[transition-state theory with Eckart tunneling on r²SCAN-D4//ωB97X-D3(BJ)] vapor-phase conversion of MoBr₄ into MoH(CH₃O)Br₄ via CH₃OH oxidative addition (remark: the same calculation in ωB97M-V missed its lab check on rates; spin-contaminated; needs a change of spin, so may be far slower; may be far slower at low pressure): log10(k∞/cm³ molecule⁻¹ s⁻¹) at 100 °C on the singlet surface = -35.8, log10(k∞/cm³ molecule⁻¹ s⁻¹) at 200 °C on the singlet surface = -31.2, log10(k∞/cm³ molecule⁻¹ s⁻¹) at 300 °C on the singlet surface = -28.2, log10(k∞/cm³ molecule⁻¹ s⁻¹) at 400 °C on the singlet surface = -25.9
[transition-state theory with Eckart tunneling on r²SCAN-D4//ωB97X-D3(BJ)] gas-phase formation of HfH₃(CH₃O) and AlH₂(CH₃O) from HfH₂(CH₃O)₂ and AlH₃ via ligand exchange (remark: not checked against measurements; in ωB97M-V at 300 °C it's limited by the products' separation, so only an upper bound; overstated, as the saddle lies below the reactants; the pair may be trapped as a complex): log10(k∞/cm³ molecule⁻¹ s⁻¹) at 100 °C = -19.0, log10(k∞/cm³ molecule⁻¹ s⁻¹) at 200 °C = -16.8, log10(k∞/cm³ molecule⁻¹ s⁻¹) at 300 °C = -15.4, log10(k∞/cm³ molecule⁻¹ s⁻¹) at 400 °C = -14.4